{"formula": "amorphous InGaZnO4", "case": "O atom (bonded to 2 Ga and 1 Zn; 3.04 Å from the defect) at an O vacancy (charge +2; the missing O was bonded to 1 In, 1 Ga and 1 Zn; nearest metals Ga at 2.1 Å, Zn at 2.1 Å, In at 2.5 Å, Ga at 3.0 Å and Zn at 3.4 Å)", "xc": "HSE06 on r²SCAN geometries", "remark": "such values missed their lab check; a learned potential made the glass", "nuclear quadrupole coupling constant C_Q of ¹⁷O [MHz]": 5.16}